compound	space group	system	method	remark	result
rutile TiO₂ supercell (12 formula units) with 4 Zn and 8 Ta substituting for Ti atoms	-	lowest-energy configuration found, zero stress, SG P42/mnm, ideal rutile axes a ≤ b, single-domain, 0 K, strain held fixed	PBEsol	the same calculation in r2SCAN+rVV10 missed its lab check; undoped rutile TiO2 comes out much too soft	permittivity between fields of ±1 MV/cm (along b) 39.4; polarization induced by 1 MV/cm (along b) 3.40 μC/cm²; energy density stored at 1 MV/cm (along b) 1.71 J/cm³
reaction CoCp(CO)2* → Co(cyclo[CCHCHCHCH])(CO)2* + H* on Co/Si-terminated CoSi(100) precovered with 1.9 (Cp) per nm²	-	slab cell with a surface area of 1.56 nm²	optB88-vdW//rev-vdW-DF2	the same calculation in rev-vdW-DF2 missed its lab check on clean surfaces' barriers	energy of the transition state relative to the gas-phase reactant -1.64 eV; energy of the transition state less that on the clean surface, both relative to the gas 0.38 eV
amorphous In-Ga oxide (In:Ga = 3:1)	-	O atom (bonded to 1 In and 2 Ga at 1.93 to 2.04 Å), defect-free, quenched sample 5	HSE06 on r²SCAN geometries	such values missed their lab check; a learned potential made the glass	quadrupole coupling C_Q of ¹⁷O 5.32 MHz
Si(110) terminated with one F per outermost Si atom	-	etch step (*Si)(*SiF)SiF2 + Br(g) → (*Si)SiBrF2 + *SiF• (Br• breaking the Si-Si chain bond; once the site has reacted with 1 F2), 1.25 nm² slab cell	r²SCAN+rVV10	not checked against measurements; without the halogen atom's spin-orbit coupling	reaction energy (from the separated reactants to the product) -1.23 eV
Mg diffusion in bulk fcc Al	-	-	RPBE	the same calculation in r2SCAN missed its lab check	migration barrier of the pair of substitutional Mg and a vacancy on Al sites 0.55 eV
bixbyite Y₂O₃	-	Hf-Al pair (Hf_Y–Al_Y), charge 0, C1 symmetry, local vibrational mode: the 2nd highest of 2 found about its light atoms, mainly a stretch of O-Al	PBEsol at r²SCAN's lattice	its lab check passed, but had no case like this	harmonic wavenumber 635 cm-1
the reaction SiH3CH3* → CH3* + SiH3* on Ru/Si-terminated CsCl-type RuSi(110) precovered with 7.2 Cl per nm²	-	0.97 nm² cell	harmonic transition-state theory on rev-vdW-DF2	this method missed its lab check on clean surfaces' barriers; the surface itself rearranges; the layer rearranges into a higher form than its reference, and a lower one may exist; the barrier may be too high, as the path starts above the reactants' lowest state	log10 of the backward rate constant in s⁻¹ (300 °C, per site at unit coverages) 4.8
the reaction SiH2I2* → SiHI2* + H* on Si-terminated MnP-type RhSi(011) (axes b < a < c) precovered with 4.4 CH2CHCH2 per nm²	-	1.58 nm² cell	RPBE//rev-vdW-DF2	the layer rearranges into a higher form than its reference, and a lower one may exist; the barrier may be too low, as DFT didn't follow the whole path	reverse activation barrier from the separately adsorbed products 1.82 eV
Si₃H₈* + Br* → SiH₃SiH₂SiH₂* + HBr* step on Si-terminated TaSi₂(101̄2) bearing a Br precoverage of 7.9 atoms per nm²	-	slab cell with a surface area of 1.53 nm²	optB88-vdW//rev-vdW-DF2	not checked against measurements; the surface itself rearranges; an adsorbed state may be short-lived; it may split as it lands; the layer rearranges into a higher form than its reference, and a lower one may exist; the layer has a lower arrangement that the search missed; may include a further rebuilding of the surface	reaction energy (each species adsorbed separately) 0.12 eV
monoclinic HfO₂	-	Ti-Al pair (Ti_Hf–Al_Hf), charge -1, atom: Ti with 7 O at 1.89 to 2.32 Å, part of the defect	r²SCAN ΔSCF	such values missed their lab check, which had only other elements	core-level Ti 2p binding-energy shift (relative to Ti on Hf's site at charge 0) -0.29 eV; initial-state part of the Ti 2p shift (relative to Ti on Hf's site at charge 0) -0.33 eV; final-state (screening) part of the Ti 2p shift (relative to Ti on Hf's site at charge 0) 0.04 eV
regular Si-Si bond with added H and OH near the interface of Si4O5N2 on Si(001)	-	within non-crystalline Si₄O₅N₂, 0.1 Å from interface no. 2	HISS	one site in one model; a metastable level in HSE06; a lower structure may be missing; its depth differs with its charge; the same calculation in HSE06 missed its lab check	transition level above valence band of Si (+2/+1) 0.16 eV
H interstitial in amorphous In-Ga-O (In:Ga = 2:1)	-	mean over samples, EF = E_CBM, vs. ½H₂	HSE06 (relaxed in HSE06)	a learned potential made the glass; the activation energy is too high, to judge by measurements	lowest formation energy plus long-range migration barrier (charge +1) 0.10 eV
out-diffusion of H at the ferromagnetically ordered Ni(111) surface	-	H overlayer of 10.5 nm⁻² (5/cell), least-bound adatom moving from its lowest-energy site at 2.15–4.3 Å depth to its lowest-energy site at ≤ 2.15 Å, the rest remaining on the surface, no tunnelling correction	r²SCAN+rVV10 + harmonic transition-state theory on rescaled rev-vdW-DF2 geometries and vibrations	not checked against measurements	log10 of the rate constant in s⁻¹ (200 °C) 7.4; log10 of the rate constant in s⁻¹ (300 °C) 8.4; log10 of the rate constant in s⁻¹ (400 °C) 9.1
exchange reaction WOCl₄(g) + In(CH₃)₃(g) → WO(CH₃)Cl₃(g) + In(CH₃)₂Cl(g)	-	-	ωB97X-D3(BJ)	-	transition-state entropy at 298 K and 1 bar (relative to the separated reactants, singlet path, step 2 of 2) -191.2 J/(mol K); zero-point contribution to the transition-state enthalpy (relative to the separated reactants, singlet path, step 2 of 2) 8.3 kJ/mol
clean Ge(111)-2x2, adatom model	-	reaction SiH3CH3(g) → SiH3* + CH3* (dissociative adsorption; SiH3 goes to the Ge rest atom and CH3 to the Ge adatom) at an adatom and the nearest rest atom (bare Ge and bare Ge), in-plane supercell area 1.66 nm²	r²SCAN+rVV10	not checked against measurements	adsorption energy before reaction (negative if bound) -0.33 eV; reaction energy (from the separated reactants to the product) -0.87 eV
HCOOH* → CHOH* + O* on Ru(0001) already carrying 2.9 × 10¹⁴ PF₃/cm²	-	slab cell with a surface area of 1.02 nm²	harmonic transition-state theory on rev-vdW-DF2	this method missed its lab check on clean surfaces' barriers; any barrier to entering the layer is left out	log10 of the reaction probability per collision from the gas (300 °C, if the layer doesn't block it) -3.0
adsorbed Ta(NH)I₃ on ε-TaN(101̄1) (N termination)	-	-	r²SCAN+rVV10//rev-vdW-DF2	the same calculation in rev-vdW-DF2 missed its lab check; a pose with a barely broken bond is lower; some starts fell apart, so it may be short-lived	formation energy (against Ta(s), HI(g), NH3(g) and H2(g)) -7.09 eV
amorphous Si₃N₄ with NH₂ and NH surface densities of 4.3 and 4.3 nm⁻²	-	etch step (*N)3Si(NH2) + HF(g) → (*N)3SiF + NH3(g) (HF replacing NH2, with a neighbouring group of the surface as the proton's relay), at the silicon atom originally bound to nitrogen at 1.73, 1.73, 1.79 and 1.79 Å, with the 1.73 Å bond being cleaved, 1.16 nm² slab model	rev-vdW-DF2//r²SCAN+rVV10	r2SCAN+rVV10 missed its lab check on barriers; a higher saddle may lie on the way; its edge-sharing tetrahedra may be unusually reactive; one patch of a glass that a learned potential made; one site of one small amorphous model; the surface is metastable, as it has a lower form	activation barrier (from the adsorbed state) 1.15 eV; transition-state energy (relative to the separated reactants) 0.17 eV; reverse barrier (from the adsorbed products) 1.46 eV
HfO2 on GaN(0001)	-	Ga atom (bonded to 4 N at 1.93 to 2.01 Å; 2.0 Å from the defect's centre; 1.5 Å into the GaN from the interface at the N face (000-1) of GaN) at an N dangling bond (backed by three Ga) (charge +1; 0.9 Å into the GaN from the interface at the N face (000-1) of GaN) in a stack	HSE06 ΔSCF	atoms' shifts narrowly missed their lab check; one small model of the interface; the defect has rebonded away from its first site	core-level Ga 2p binding-energy shift (relative to the mean line inside the GaN without the defect) 0.10 eV
perovskite SrHfO₃ with 1 Hf replaced by Zn and 2 Sr by La in a supercell of 8 formula units	-	stress-free P1 structure, lowest-energy arrangement identified	PBEsol	not checked against measurements	lowest zone-center optical phonon (40-atom cell, no LO-TO splitting) 58 cm-1; highest zone-center optical phonon (40-atom cell, no LO-TO splitting) 790 cm-1
amorphous ternary oxide containing indium and gallium in a mole ratio of 1 to 5	-	In atom (with a share of the trapped electrons; neighbours O at 2.14, 2.20 and 2.22 Å; nearest metal Ga at 2.70 Å; 2.21 Å from the defect) at an O vacancy holding one H (charge -1; as H on metal; the missing O was bonded to 1 In and 2 Ga; nearest metals Ga at 1.6 Å, Ga at 2.0 Å, In at 2.2 Å, Ga at 3.3 Å and Ga at 3.3 Å)	HSE06 on r²SCAN geometries	such values missed their lab check, which had only other elements; a learned potential made the glass; metals trap two of the electrons, and in HSE06 such forms are almost never as stable as charge +1	quadrupole coupling C_Q of ¹¹⁵In -397 MHz; field-gradient asymmetry η 0.34
wurtzite AlN	P6₃mc	Tc incorporated on the Al sublattice (Tc_Al), charge -2, spin 2, about Cs symmetry, nucleus: Al with 4 N at 1.81 to 1.92 Å, 3.27 Å from the atom with the most spin, mean of 2 alike	HSE06	the isotropic part lacks core polarization	isotropic ²⁷Al hyperfine coupling a 3.10 MHz; axial ²⁷Al hyperfine coupling b (A∥ = a + 2b) -0.38 MHz
zinc-blende GaP	-	H interstitial (Hᵢ), total spin moment of 1 μB in the 0 charge state and 0 μB in the -1 charge state, with a metastable structure in the -1 charge state	r²SCAN	one charge is never the lowest (negative U); such barriers missed their lab check, and real ones can be far lower	classical capture barrier from the configuration-coordinate curves (electron capture at charge 0) 0.12 eV; Marcus capture barrier (electron capture at charge 0) 0.09 eV; Marcus capture barrier (hole capture at charge -1) 1.27 eV
the gas-phase ion-pair formation e⁻ + GeMe(OMe)2 → GeMe(OMe)⁺ + OCH3⁻ + e⁻	-	-	CCSD(T)//ωB97X-D3(BJ)	not checked against measurements	thermochemical threshold energy at 0 K 8.96 eV